Simulation summary

Ac2SeH4 in R-3m, #166, on the lattice of Ac2SH4 by HSE06 → computed minimum direct band gap 3.560 eV, VRH shear modulus G 43.00 GPa, Young's modulus (Voigt–Reuss–Hill average) 108.7 GPa, C11 153.1 GPa, C12 48.45 GPa, C13 38.10 GPa
AsF4 in P1, #1 by DD-RSH-CAM → computed E_gap 9.67 eV